Compound; Space group; Case; Theory; Remark; Result
amorphous InZnO_x (In/Zn = 1/1); -; "O atom (bonded to 3 In and 1 Zn; 3.05 Å from the defect) at interstitial H (charge +1; as a hydroxyl; nearest metals Zn at 2.2 Å, Zn at 2.3 Å, In at 2.4 Å, Zn at 2.8 Å and In at 2.9 Å)"; r2SCAN; "not checked against measurements; a learned potential made the glass; without the cell's charged background, about 0.2 eV higher per unit of positive charge; with the core hole its sign may differ"; "initial-state O 1s core-level shift (CLS) from the mean O binding energy in the defect-free film -0.41 eV; initial-state O 1s core-level binding energy shift relative to the same atom in the defect-free structure 0.21 eV"
AlCo; Pm-3m, #221; -; PBEsol; -; bulk DOS at the Fermi level 0.343 states/(eV atom)
amorphous In-Ga-Zn oxide (In:Ga:Zn = 2:1:3); -; "Zn atom (neighbours O at 1.93, 1.93, 1.97 and 2.00 Å; nearest metal Zn at 2.82 Å; 3.79 Å from the defect) at interstitial H (charge +1; as a hydroxyl; nearest metals Zn at 2.3 Å, Zn at 2.4 Å, Ga at 2.5 Å, In at 2.9 Å and In at 2.9 Å)"; HSE06 on r²SCAN geometries; "such values missed their lab check; a learned potential made the glass"; "C_Q(⁶⁷Zn) 13.1 MHz; EFG asymmetry parameter η 0.60"
beta-Si3N4; -; antimony-for-nitrogen substitution (Sb_N), charge -3, spin 1/2, on the N site with 3 Si at a mean 1.74 Å, about C1 symmetry, nucleus: Si with 2 N at 1.78 to 1.79 Å, 1 Sb at 2.39 Å and 1 Si at 2.40 Å, 2.39 Å from the atom with the most spin; HSE06; "this charge is never the stable one; the isotropic part lacks core polarization"; "²⁹Si A-tensor principal component of least magnitude -101 MHz; median-magnitude eigenvalue of A(²⁹Si) -103 MHz; silicon-29 hyperfine interaction along the principal axis of strongest coupling -124 MHz"
α-cristobalite SiO2(101) with 4.9 single silanols per nm²; -; "band of the O-H stretch of weakly hydrogen-bonded OH bonded to Si (the lower in wavenumber of 2 such; one mode per cell) at the reacting site after the step O-H* + MoOCl4 → O-MoOCl3* + HCl, 1.6 nm² cell"; r²SCAN+rVV10; "such values missed their lab check in r2SCAN+rVV10; the product may have lower forms; rough for a hydrogen-bonded group"; anharmonic wavenumber estimated from a Morse potential 3460 cm-1
interstitial O in amorphous In-Ga-Zn-O with an In:Ga:Zn atomic ratio of 1:1:2; -; at a site where it rests at charge 0 as a peroxide ion, with O bonded to Ga at 1.90 Å, In at 2.47 Å, and O bonded to Ga at 1.89 Å, Zn at 2.03 Å, Fermi level at the conduction band minimum, against ½O2; DD-PBE0; "a learned potential made the glass; not checked against measurements, and a related check on crystals missed; one site in one model"; formation energy in charge state 0 0.95 eV
interstitial O near the interface of amorphous HfO2 on amorphous In3GaZn2O8; -; 5.9 Å into the amorphous HfO2 from interface 1, bonded to 2 Hf + 1 O at charge +2, bonded to 3 Hf at charge -2; HSE06; "one site in one model; the glass itself may hold the carrier; includes a wider rearrangement of the stack; the defect moves or rebonds away from this site; not converged with the cell's size; this method missed its lab check"; "(+2/0) charge transition level above the a-In3GaZn2O8 VBM 0.27 eV; depth of the (+2/0) defect level below the conduction band edge of amorphous In3GaZn2O8 1.99 eV; (+2/0) charge transition level above the a-HfO2 VBM 0.75 eV; depth of the (+2/0) defect level below the conduction band edge of amorphous HfO2 4.81 eV; (0/-2) charge transition level above the a-In3GaZn2O8 VBM 1.47 eV; depth of the (0/-2) defect level below the conduction band edge of amorphous In3GaZn2O8 0.79 eV"
single Ar atom on a pristine freestanding 1H-MoS2 monolayer; -; -; HSE06-D3(BJ) on r²SCAN+rVV10 geometries; r2SCAN+rVV10 missed its lab check on the few such cases measured; energy of physisorption (negative if energetically favourable) -0.131 eV
β-Ga2O3; -; mercury-for-gallium substitution (Hg_Ga), on Ga bonded to 6 O at 2.00 Å on average, magnetization 2 μB per cell at charge +1 and 1 μB per cell at charge 0; DD-r²SCAN + one-dimensional multiphonon theory with HSE06 coupling; "the host also self-traps holes; depends on where the coupling is taken; such values missed their lab check badly, and real capture can be far faster"; direct non-radiative multiphonon capture cross-section for holes at 300 K, defect initially in charge state 0 2.1e-17 cm²
amorphous In-Ga-Zn oxide (In:Ga:Zn = 4:1:1); -; O atom (bonded to 3 In and 1 Zn at 1.90 to 2.38 Å), defect-free, quenched sample 4; r2SCAN; "such values missed their lab check; a learned potential made the glass"; "C_Q(¹⁷O) -2.91 MHz; EFG asymmetry parameter η 0.48"
gaseous TaMe4; -; -; PBE0-D3(BJ); -; "r(Ta-C) between the central atom and the ligand 2.139 angstrom; intrinsic atomic orbital charge on the central Ta 1.40 e; q_Bader(Ta), central atom 2.07 e"
amorphous 5:1:3 indium-gallium-zinc oxide; -; "Zn atom (bonded to 5 O; 3.92 Å from the defect) at an O vacancy (charge 0; the missing O was bonded to 1 Ga and 2 Zn; nearest metals Ga at 1.6 Å, Zn at 1.7 Å, Zn at 1.8 Å, In at 3.0 Å and Ga at 3.4 Å)"; r2SCAN; "not checked against measurements; a learned potential made the glass; with the core hole its sign may differ"; "initial-state Zn 1s core-level shift (CLS) from the mean Zn binding energy in the defect-free film -0.05 eV; initial-state Zn 1s core-level binding energy shift relative to the same atom in the defect-free structure 0.00 eV"
the reaction Al(CH2CHCH2)(CH3)2* → Al(CH2CHCH2)(CH3)* + CH3* on Al/Ni-terminated NiAl(110); -; -; rev-vdW-DF2; this method missed its lab check; "forward activation barrier from the adsorbed reactant 0.42 eV; ETS relative to the gas-phase reactant -0.93 eV"
Ni(O2CH)(g) + e⁻ → Ni(g) + O2CH⁻(g); -; -; ωB97M-V//ωB97X-D3(BJ); not checked against measurements; thermochemical onset at 0 K 0.72 eV
H-passivated Si(001)-2×1, except at the reaction site, with a single subsurface As atom just below that site; -; reaction Si2H6(g) → SiH3* + SiH3* (dissociative adsorption) at the two atoms of one dimer (bare Si and bare Si), surface supercell of 2.36 nm²; transition-state theory on r²SCAN+rVV10; "this method missed its lab check on barriers; a lower path may exist"; "log10 of the reaction rate per free site in s⁻¹ from the gas at 1 Torr and 400 °C -4.4; log10 of the reaction rate per free site in s⁻¹ from the gas at 1 Torr and 600 °C -2.8; log10 of the reaction rate per free site in s⁻¹ from the gas at 1 Torr and 800 °C -1.7; log10 of the reaction rate per free site in s⁻¹ from the gas at 1 Torr and 1000 °C -0.9; log k (base 10, s⁻¹) referenced to the adsorbed state, T = 400 °C 3.3; log k (base 10, s⁻¹) referenced to the adsorbed state, T = 600 °C 5.4"
Pt2Mo; Immm, #71; (011) single crystal, transport along [100], fully diffuse surface scattering (p = 0); PBEsol + a Boltzmann size-effect model; "not checked against measurements; its bulk resistivity comes from a calculation that missed its lab check; the lattice has imaginary phonons at 295 K in one or more functionals"; "295 K resistivity of a square nanowire, 5 nm × 5 nm cross-section 15.5 μΩ·cm; 295 K resistivity of a square nanowire, 10 nm × 10 nm cross-section 11.9 μΩ·cm; 295 K resistivity of a square nanowire, 20 nm × 20 nm cross-section 10.1 μΩ·cm"
free-standing ZrO2 slab (parent phase: antipolar orthorhombic Pbca, orientation: (011), cation layers: 8); -; indices in the a, b, c = 10.1, 5.3, 5.1 Å setting, adsorbate-free; r²SCAN+rVV10; not checked against measurements; "average metal–oxygen bond distance for surface O bonded to 2 cations 2.01 angstrom; mean Bader charge qB of μ_2-O at the surface -1.27 e; average metal–oxygen bond distance for surface O bonded to 3 cations 2.15 angstrom; mean Bader charge qB of μ_3-O at the surface -1.33 e"
Si-I; -; carbon–vacancy pair (C_Si–V_Si), spin magnetic moments of 0 and 1 μB in charge states 0 and -1, respectively; DD-r²SCAN; "the spin is unsure; may be a broken-symmetry spin state; from an extrapolated curve; such barriers missed their lab check, and real ones can be far lower"; "classical e⁻ capture barrier (CCD curve crossing, q_initial = 0) 0.46 eV; ΔEb for hole capture, q = -1 (classical, from potential energy curves along the configuration coordinate) 0.70 eV"
low-density a-InGaZnO4 (ρ = 5.24 g/cm³); -; "In atom (bonded to 5 O; 3.60 Å from the defect) at an O vacancy (charge +2; the missing O was bonded to 2 In, 1 Ga and 1 Zn; nearest metals Zn at 1.9 Å, Ga at 2.0 Å, In at 2.3 Å, In at 3.1 Å and In at 3.6 Å)"; HSE06 on r²SCAN geometries; "such values missed their lab check, which had only other elements; a learned potential made the glass; includes a lasting rearrangement of the glass"; C_Q(¹¹⁵In) 185 MHz
rutile-structured TiO2 with 2 scandium substituted for titanium and 2 interstitially incorporated hydrogen per 8 formula units; -; space group P1, lowest-energy configuration sampled, fully relaxed at zero pressure, a ≤ b in the parent rutile frame; PBEsol; "the same calculation in r2SCAN+rVV10 missed its lab check; undoped rutile TiO2 comes out much too soft"; "polar soft-mode frequency ωSM along a 114 cm-1; frequency of the soft mode polarized along b 200 cm-1; c-axis soft-mode frequency 267 cm-1; soft-mode fraction of the ionic dielectric constant along a 0.15; relative contribution of the soft mode to the lattice dielectric constant along b 0.19; proportion of the ionic dielectric response along c arising from the soft phonon 0.37"
Hf/N-terminated HfN(100) with adsorbed CH; -; -; rev-vdW-DF2; the program warned about an electronic state; "net Bader charge of the adsorbate -0.58 e; work function shift on adsorption at 1 adsorbate per 1.03 nm² 0.14 eV; ω_max of the adsorbate (harmonic) 2864 cm-1"
heavily antimony-doped SiGe (F-43m, 1.5×10²¹ dopant atoms/cm³ on 6.25% of the silicon sites); -; non-SOC calculation, ordered alloy host at its undoped r2SCAN lattice constants, periodic neutral impurity array; r2SCAN; "not checked against measurements; the sampled k-points may miss some valleys"; electron Fermi energy (EF − Ec) with the donors replaced by host atoms and their electrons compensated by jellium 0.361 eV
the gas-phase reaction SiH3(NEt2) → SiH3(NHEt) + C2H4; -; -; CCSD(T)//PBE0-D3(BJ); not checked against measurements; enthalpy of activation, ΔH‡, at T = 298 K for one step 285.9 kJ/mol
surface-bound CH3 on the (110) facet of tungsten; -; A = 1.14 nm²; rev-vdW-DF2; lies above a mixture of thinner and denser layers in rev-vdW-DF2; "eΦ at an adsorbate coverage of 11.4 per nm² 4.04 eV; mean atoms-in-molecules (Bader) net charge per adsorbate at 11.4 per square nanometre -0.46 e"